Within PBEsol on HSE06 geometries, S_O–P_Si in quartz (SiO2) [P3_221] (charge 0, spin 1/2, about C1 symmetry, nucleus: P with 3 O at 1.59 to 1.63 Å and 1 S at 2.23 Å, part of the defect and with the most spin) (remark: this charge is never the stable one; the isotropic part lacks core polarization; in a test radical the isotropic part was over 25% off the all-electron value) is found to have an isotropic component of the phosphorus-31 hyperfine tensor of 2675 MHz and a b(³¹P) (A∥ = a + 2b) of 95.5 MHz.

Within PBEsol on HSE06 geometries, P_N–Mn_Ga in GaN (charge 0, spin 2, about C3v symmetry, nucleus: P with 1 Mn at 2.24 Å and 3 Ga at 2.24 Å, part of the defect, 2.24 Å from the atom with the most spin) (remark: the isotropic part lacks core polarization; in a test radical the isotropic part was over 25% off the all-electron value) is found to have an isotropic component of the phosphorus-31 hyperfine tensor of -41.6 MHz and a b(³¹P) (A∥ = a + 2b) of -11.0 MHz.

P_Si–C_N in Si2N2O [Cmc2_1] (charge -1, spin 1/2, about C1 symmetry, nucleus: P with 1 C at 1.71 Å, 1 O at 1.74 Å and 2 N at 1.74 to 1.86 Å, part of the defect and with the most spin) was studied in DD-PBE0 on HSE06 geometries (remark: this charge is never the stable one; the isotropic part lacks core polarization), where its isotropic component of the phosphorus-31 hyperfine tensor equals 3195 MHz and its b(³¹P) (A∥ = a + 2b) equals 134 MHz.

Within HSE06, V_Ga–Si_Ga in GaP (charge -1, spin 1/2, about C1 symmetry, nucleus: P with 4 Ga at 2.36 to 2.40 Å, 3.84 Å from the atom with the most spin) (remark: the isotropic part lacks core polarization) is found to have an isotropic component of the phosphorus-31 hyperfine tensor of 42.7 MHz and a b(³¹P) (A∥ = a + 2b) of 17.2 MHz.

P_Ge–Bi_Ge in Ge (at the measured lattice, charge +1, spin 1/2, about Cs symmetry, nucleus: P with 3 Ge at 2.37 to 2.38 Å and 1 Bi at 2.76 Å, part of the defect and with the most spin) was studied in r²SCAN on HSE06 geometries (remark: this charge is never the stable one; the isotropic part lacks core polarization), where its isotropic component of the phosphorus-31 hyperfine tensor equals 494 MHz and its b(³¹P) (A∥ = a + 2b) equals 74.7 MHz.

Within r²SCAN on HSE06 geometries, V_In–N_P in InP (charge -2, spin 1/2, about Cs symmetry, nucleus: P with 4 In at 2.56 to 2.58 Å, 4.04 Å from the atom with the most spin) (remark: the isotropic part lacks core polarization) is found to have an isotropic component of the phosphorus-31 hyperfine tensor of 38.8 MHz and a b(³¹P) (A∥ = a + 2b) of 15.5 MHz.